We ran HSE06 on the (As_Ge + V_Ge) complex in diamond-cubic Ge (Fd-3m) (at the measured lattice, charge -2, spin 1/2, about Cs symmetry, nucleus: As with 3 Ge at 2.47 to 2.48 Å, part of the defect, 3.52 Å from the atom with the most spin) (remark: probably depends on the cell's size; sensitive to the k-mesh; the isotropic part lacks core polarization; in a test radical the isotropic part was over 25% off the all-electron value) and found that its ⁷⁵As isotropic hfcc is -11.2 MHz and its ⁷⁵As anisotropic HFCC (A∥ − A_iso)/2 is 0.43 MHz.

When the reaction C=C + HCl → C(Cl)-CH of one molecule with one C=C bond in hydrogenated amorphous carbon with 36 atomic percent hydrogen (simulated as C96H54) (at one 1.36 Å bond picked as typical, with the attacked C bonded to 3 C, and the double bond's other C to 3 C at angles of 117° and 117° to the bond, at the transition state) is calculated with r²SCAN+rVV10 (remark: the glass is a bond-switching model; a higher saddle may lie on the way), the net charge on the attacked C by Bader partitioning is 0.01 e, the Bader atomic charge of the other C in the double bond is -0.02 e, the partial charge (Bader) on the molecule's Cl is -0.56 e and the net atomic charge of the transferred H from Bader analysis is 0.15 e.

We ran HSE06 (partly with r²SCAN force constants) + T-matrix on the Ba_C defect in cubic diamond (C) (+2 charge state with 2 unpaired e⁻) (remark: not checked against measurements; leaves out scattering by the defect's spin or reorientation; from a small supercell, whose images affect the defect strongly) and found that its minimum resonant phonon-scattering frequency, sharp or broad, from the phase shifts δ(ω) is 3.7 THz.

When a Ga atom (bonded to 4 O; 3.93 Å from the defect) at an O vacancy holding one H (charge -1; as H on metal; the missing O was bonded to 3 In and 1 Zn; nearest metals Zn at 2.1 Å, In at 2.3 Å, In at 2.5 Å, In at 2.5 Å and In at 2.8 Å) in amorphous InGaZnO4 with a low mass density of 5.53 g cm⁻³ is calculated with r2SCAN (remark: such values missed their lab check; a learned potential made the glass; it may ionize in a larger cell; metals trap two of the electrons, and in HSE06 such forms are almost never as stable as charge +1; the sign means little, as η is near 1), the quadrupole interaction constant C_Q of the ⁷¹Ga nucleus is -8.7 MHz and the EFG asymmetry parameter η is 0.94.

We ran r²SCAN on HSE06 geometries on the (Ga_Hf + V_O) complex in ordered Hf0.5Zr0.5O2 (Pc) (polar orthorhombic phase, Hf and Zr in alternate (001) planes, charge -2, spin 1/2, on the O site with 2 Hf and 1 Zr at a mean 2.11 Å, about C1 symmetry, nucleus: Zr with 7 O at 2.05 to 2.30 Å, with the most spin) (remark: not checked against measurements) and found that its ⁹¹Zr quadrupole coupling constant C_Q is 24.1 MHz.

When the (Au_Si + Cr_i) complex in diamond cubic Si (charge +1, spin 1, about C3v symmetry, nucleus: Si with 3 Si at 2.35 to 2.40 Å, 1 Au at 2.49 Å and 1 Cr at 2.72 Å, 2.72 Å from the atom with the most spin, mean of 3 alike) is calculated with PBEsol on HSE06 geometries (remark: may be spin-contaminated; the isotropic part lacks core polarization), the ²⁹Si isotropic hyperfine coupling constant is 29.7 MHz and the anisotropic ²⁹Si hyperfine constant b (A∥ = a + 2b) is 5.84 MHz.

We ran r2SCAN on titanium diffusion by exchange with a vacancy in AlIr (Pm-3m) (occupying the Al lattice site, associated with a missing Al atom) and found that its Bader atomic charge of titanium in the transition-state configuration is 1.54 e, its μ(Ti) at the transition state is 0 Bohr magnetons, its defect relaxation volume in the saddle-point configuration is 3.5 Å^3 and its minimum Ti-Ir distance at the transition state is 2.31 Å.

When the reaction of adsorbed cyclo[CH2CH2CHCHCH2CHCHCH] with adsorbed O to adsorbed cyclo[CCHCH2CH2CHCHCH2CH] and OH on Pt(111) is calculated with rev-vdW-DF2 (remark: this method missed its lab check), the activation energy relative to the separately adsorbed reactants is 1.55 eV.

We ran CCSD(T)//PBE0-D3(BJ) on the gas-phase reaction Pd(OAc)2 → Pd(OAc) + OAc (remark: not checked against measurements; the program warned about an electronic state) and found that its reaction enthalpy for bond cleavage at 298 K is 359.4 kJ mol⁻¹.

When the Ti-N pair (Ti on Rh's site and interstitial N) in Rh (Fm-3m) (108-site supercell, 4.26 Å apart, sharing 1 host neighbour, N beside 6 Rh) is calculated with r2SCAN, the nearest N–Rh separation is 2.00 Å.

We ran HSE06 on r²SCAN geometries on a Zn atom (bonded to 4 O; 2.40 Å from the defect) at interstitial H (charge +1; as a hydroxyl; nearest metals Zn at 2.3 Å, Zn at 2.4 Å, Zn at 2.6 Å, In at 2.8 Å and Zn at 3.0 Å) in amorphous oxide with a metal composition of In:Ga:Zn = 5:1:3 (remark: such values missed their lab check; a learned potential made the glass) and found that its ⁶⁷Zn quadrupole coupling constant (C_Q) is 20.4 MHz.

We ran r²SCAN+rVV10 on the etch step CF4(g) → CF3 (on 1 Ru) + F (on 1 Ru), where the CF3 is held only through its F, with no bond from its C to the surface (CF4 breaking its C-F bond) on bare RuO2(110) (1.18 nm² cell) (remark: not checked against measurements; a far lower form of the product probably exists; r2SCAN+rVV10's magnetism here may be an artefact) and found that its energy of the product relative to the separated reactants is 0.94 eV.

We ran LAK ΔSCF on r²SCAN geometries on the O atom (of those within 4 Å) whose 1s level changes most at an O vacancy (charge 0) in amorphous InZnO_x (In/Zn = 1/2) (remark: not checked against measurements; a learned potential made the glass; some sites may ionize in a larger cell; some sites aren't minima in HSE06; some sites include a lasting rearrangement of the glass) and found that its chemical shift of the O 1s binding energy with respect to its average in the defect-free film, averaged over the 9 O atoms bound to 1 In and 3 Zn is -0.06 eV.

When a ferroelectric Pca2_1 Hf0.5Zr0.5O2(001) film sandwiched between O-terminated RuO2(100) electrodes under short-circuit conditions (8 cation planes thick, ordered alloy, rutile RuO2 strained to fit the film, abrupt single-domain model, polarization counted from cubic fluorite, with 1 O added for each outermost cation at its top interface) is calculated with RPBE on r²SCAN+rVV10 geometries (remark: not checked against measurements; an energy is sensitive to spin), the up-polarity energy with respect to down polarity is -0.81 J/m².

When a surface Co atom (bonded to H and 9 Co, and to Si of the adsorbate; 0.1 Å above the adsorbate-free surface's top heavy atom; one of 3 alike) beside the adsorbed product of the step SiH3* → SiH2* + H* (earlier: SiH4 dissociates at its bond to H) on adsorbate-free Co(0001) (θ = 1.19 nm⁻²) is calculated with PBEsol ΔSCF on r²SCAN+rVV10 geometries (remark: its lab check passed, but had no case like this; its calibration, in a metal, may not carry over; the product may have lower forms; about the mean of a spin-split line), the E_B(Co 2p3/2) (E_F = 0, calibrated to one experimental line) is 778.27 eV.

When a C atom (bonded to 2 H, C and Ga; one of 3 alike) of intact adsorbed GaEt3 on OH- and NH-covered beta-phase Si3N4(0001) (6.0 and 6.0 per nm², respectively) (θ = 0.67 nm⁻²) is calculated with r²SCAN+rVV10 (remark: the surface is metastable, as it has a lower form), the bond length d(C-H) is 1.10 Å, the bond distance R(C–C) is 1.53 Å, the bond length d(C-Ga) is 1.99 Å and the vertical distance above the highest heavy atom of the adsorbate-free surface is 2.5 Å.

When beryllium-doped GaAlAs2 (P-4m2) with [Be_Al] = 1.4×10²¹ cm⁻³ (12.5% of that sublattice) (chemically ordered alloy, periodic neutral impurities, r2SCAN lattice of the undoped host, spin-orbit coupling neglected) is calculated with r2SCAN (remark: not checked against measurements), the valence band maximum relative to the Fermi level in the undoped crystal with the same hole density and a uniform neutralising background is 0.285 eV.

When the reactant complex of the gas-phase protolysis MoO2(acac)2 + CH3CH(CH3)OH → MoO2(CH3CH(CH3)O)(acac) + Hacac (singlet; Hacac: acetylacetone (enol), acac: acetylacetonate) is calculated with ωB97X-D3(BJ), the distance between the Mo and O atoms whose bond is broken in the reaction is 2.00 Å, the Mayer bond order for the molybdenum–oxygen bond that undergoes cleavage in the reaction is 0.87, the distance between the H and O atoms whose bond is broken in the reaction is 0.97 Å, the Mayer bond order for the hydrogen–oxygen bond that undergoes cleavage in the reaction is 0.95, the Mo–O distance (bond formed in the reaction) is 4.23 Å and the Mayer bond order of the new Mo–O bond made by the reaction is 0.00.

When the gas-phase reaction HfCpCl3 + B(OH)(OSiH3)2 → Hf(OB(OSiH3)2)Cl3 + CpH (second reactant: a molecular model of boron's hydroxyl; surface modeled: silica) is calculated with PBE0-D3(BJ)//ωB97X-D3(BJ) (remark: not checked against measurements; another of the model's groups binds in the highest saddle, which may lie too low; part of the path wasn't followed, so the barrier may be higher), the enthalpic barrier at 298 K from infinitely separated reactants along the singlet reaction path is 59.6 kJ mol⁻¹.

When Co on Si's site in 3C-SiC (F-43m) (3C polytype, charge -1, spin 2, about D2d symmetry, nucleus: C with 4 Si at 1.87 to 1.89 Å, 4.77 Å from the atom with the most spin, mean of 8 alike) is calculated with PBEsol on HSE06 geometries (remark: not a gapped ground state in this method), the isotropic HFCC for ¹³C is 3.83 MHz, the dipolar part of the ¹³C hyperfine interaction, (A∥ − A_iso)/2 is 0.62 MHz and the spin-up minus spin-down electron count in the atom's Voronoi cell is 0.021 electrons.

When Ga on Al's site next to Mg on Al's site in θ-Al2O3 (C2/m) (charge 0, spin 1/2, on the Al site with 4 O at a mean 1.77 Å and the Al site with 6 O at a mean 1.93 Å, about C1 symmetry, nucleus: Al with 4 O at 1.73 to 1.82 Å, 1.82 Å from the atom with the most spin) is calculated with DD-PBE0 on HSE06 geometries (remark: HSE06, which gave the structure, may spread the hole too far), the ²⁷Al quadrupolar coupling constant is 10.6 MHz and the spin-up minus spin-down electron count in the atom's Voronoi cell is -0.003 electrons.

We ran r²SCAN+rVV10 on a Si atom (in ClH2Si; bonded to 2 H and Cl, and to O of the surface) of reacted SiH2Cl2 (split into ClH2Si (on O) and Cl (on Ta)) on amorphous Ta2O5 with 4.7 OH per nm² (coverage 0.79 per nm²) (remark: one small patch, and a learned potential made the glass; the surface is metastable, as it has a lower form; other products may be lower) and found that its bond length d(Si-H) is 1.48 Å, its bond length d(Si-Cl) is 2.08 Å, its silicon–oxygen bond distance to the surface is 1.61 Å and its vertical distance above the highest heavy atom of the adsorbate-free surface is 0.5 Å.

When the reaction TaH3(cyclo[CCHCHCHCH])(Cp)* → TaH3(Cp)* + cyclo[CCHCHCHCH]* on N-terminated ε-TaN(10-11) is calculated with harmonic transition-state theory on RPBE//rev-vdW-DF2 (remark: the saddle has no imaginary mode on a rigid slab; the barrier may be too low, as DFT didn't follow the whole path), the log10 of the reverse rate coefficient in s⁻¹ per surface site at 300 °C, for unit coverages of the reacting species is 0.5.

We ran HSE06 ΔSCF on r²SCAN+rVV10 geometries on a surface F atom (bonded to Al; 0.1 Å below the adsorbate-free surface's top heavy atom; one of 3 alike) beside intact adsorbed HBr on AlN(0001), with three F for every four top Al atoms (coverage 1.00 per nm²) (remark: its lab check passed, but had no case like this; the slab has an unscreened polarization field; the slab's own field lowers the top's lines by roughly 0.55 eV against the substrate's; at best metastable, as a reacted form is lower; a bond of the surface opens) and found that its F 1s binding energy (referenced to the vacuum level of the adsorbate-free surface, calibrated to one measured line) is 690.26 eV.

We ran PBEsol on randomly placed Si atoms on Al sites in RuAl (Pm-3m) (25.0 per 100 lattice sites, or 50% of the Al sites) and found that its volumetric mass density is 8.42 g/cm3 and its relative volume difference from the pristine crystal with the same number of sites (uncertain by 0.5 percentage points or more) is -3.9 %.

When nitrogen on the oxygen site near the interface of a-SiO2 on a-InGaZnO4 (site with 1 Ga, 1 In and 2 Zn neighbors in amorphous InGaZnO4, 3.0 Å away from interface 1) is calculated with HSE06 (remark: one site in one model), the total spin magnetic moment (q = -1) is 0.00 Bohr magnetons, the closest-neighbor bond length of the N atom, to Ga, charge state -1 is 1.870 Å and the IAO partial charge on N (charge state -1) is -1.30 e.

We ran rev-vdW-DF2 on the elementary step Si3H8* → SiH3SiHSiH3* + H* on tetragonal MoSi2(112) (Si termination) with (CH3)3CN pre-adsorbed at 2.4 per nm² (lateral cell area: 1.65 nm²) (remark: this method missed its lab check on clean surfaces' barriers; the layer rearranges into a higher form than its reference, and a lower one may exist; the barrier may be too low, as DFT didn't follow the whole path) and found that its transition-state energy relative to the separately adsorbed products is 1.63 eV.

When an ordered monolayer of the thiol C8H18S (R-SH → RS* + ½ H2, R = octyl) on bare Cu(110) (3.72 molecules per nm², 1 per cell) is calculated with rev-vdW-DF2 (remark: not checked against measurements), the bare-surface work function Φ_0 is 4.73 eV.

When Hf0.25Zr0.75O2 (polar orthorhombic Pca2₁) doped with Ba on 3.12% of the cation sublattice and charge-balanced by vacancies on 1.56% of O sites (stress-free, single Zr24Hf7BaO63 special quasirandom structure, lowest-barrier path found without constraints for polarization reversal in 32 formula units) is calculated with HSE06 on r²SCAN+rVV10 geometries (remark: not checked against measurements), the activation barrier for ferroelectric switching is 60.4 meV per formula unit.

We ran HSE06-D3(BJ)//r²SCAN+rVV10 on the etch step *Ga + *NH + HF(g) + HF(g) → *Ga-F + *NH-H + HF(g) (HF splitting its H-F bond over Ga and NH, with a second HF as the proton's relay) on GaN(10-10) with each surface Ga terminated by one F and each surface N by one H (0.99 nm² slab model) (remark: the saddle covers only a later part of the step) and found that its theoretical band gap of the thin slab at the transition state, including surface states is 3.84 eV.

When gaseous CoCp(CO)(py) (name: carbonyl(cyclopentadienyl)(pyridine)cobalt) is calculated with B2GP-PLYP-D3(BJ)//ωB97X-D3(BJ) (remark: not checked against measurements; spin-contaminated), the first VDE of the corresponding monoanion is 0.57 eV.

We ran r²SCAN+rVV10 on planar-constrained hexagonal h-ZnO with 25% of the cations replaced by Ca (epitaxially strained to the (0001) plane of the wurtzite phase at 0% biaxial strain, single Zn36Ca12O48 SQS) (remark: not checked against measurements) and found that its a-axis lattice constant is 3.370 Å and its unit-cell parameter c is 4.779 Å.